Calculated properties

Li2NbBiO6 [No. 148] by SevenNet-l3i5 (machine-learned potential) => lowest zone-centre optic mode frequency (negative when imaginary) 112.2 1/cm
In2GaSb3 [No. 44] by PBE+D3 => lowest zone-centre optic mode frequency (negative when imaginary) -26.65 1/cm
ordered Na0.5Li0.5Ga4 [No. 12] by PET-OMat-S (machine-learned potential) => lowest zone-centre optic mode frequency (negative when imaginary) 37.66 1/cm
CuInTe2 [No. 12] by PET-OMAD-S (machine-learned potential) => lowest zone-centre optic mode frequency (negative when imaginary) 58.38 1/cm